Crystal	Symmetry	System	Functional	Remark	Result
CrTi2ZrN4	R3m, No. 160	(11-20) facet, film 6.1 angstroms in thickness	BLYP	-	DOS within ~0.2 eV of EF 0.486 states/eV per atom; electron spin polarization in an energy window around EF 2.10 %; largest local magnetic moment (spin contribution) 2.540 Bohr magnetons
MgRuAs	P-62m	(10-10) surface, 11.6 Å film	HSE06 hybrid DFT	-	DOS within ~0.2 eV of EF 0.420 states/eV per atom
Hf2Te3	R-3	-	r²SCAN+SOC	-	DOS within ~0.2 eV of EF 0.409 states/eV per atom
Ag4Cu	-	(0001)-cut slab, ~11 Å thick ({111} of the parent cubic lattice), outermost Ag replaced by Au	HSE06 hybrid DFT	-	DOS within ~0.2 eV of EF 0.243 states/eV per atom
Pd6Sn2Si	P-62m, No. 189	(10-10) facet, film 12.0 angstroms in thickness	vdW-DF-cx	-	DOS within ~0.2 eV of EF 0.313 states/eV per atom
Co2Al3	I4/mmm, No. 139	(101) facet, film 8.6 angstroms in thickness	r2SCAN meta-GGA	-	DOS within ~0.2 eV of EF 0.239 states/eV per atom; electron spin polarization in an energy window around EF 61.50 %; largest local magnetic moment (spin contribution) 1.573 Bohr magnetons
Zr2AlC	R-3m, No. 166	(11-20) facet, film 4.9 angstroms in thickness	DFT (PBEsol)	-	DOS within ~0.2 eV of EF 0.786 states/eV per atom
YSc2Cu	-	(110) film, about 8 Å thick (on the ordered crystal's own axes), with Hf for the outermost Sc	MS0	-	DOS within ~0.2 eV of EF 1.042 states/eV per atom; electron spin polarization in an energy window around EF -6.53 %; largest local magnetic moment (spin contribution) 0.245 Bohr magnetons
CuAl5	Pmmm, No. 47	(110) facet, film 4.5 angstroms in thickness	DFT (PBEsol)	doubtful	DOS within ~0.2 eV of EF 0.430 states/eV per atom
MgCoGe	P4/nmm	(100) surface, 9.6 Å film	DFT (PBEsol)	-	DOS within ~0.2 eV of EF 0.861 states/eV per atom
V2WFe	Fm-3m, No. 225	(110) facet, film 4.2 angstroms in thickness	DFT-LDA	-	DOS within ~0.2 eV of EF 1.302 states/eV per atom
Mn4Co3Ni	I4/mmm, No. 139	(100) facet, film 4.0 angstroms in thickness	DFT (PBEsol)	-	DOS within ~0.2 eV of EF 1.468 states/eV per atom; largest local magnetic moment (spin contribution) 3.104 Bohr magnetons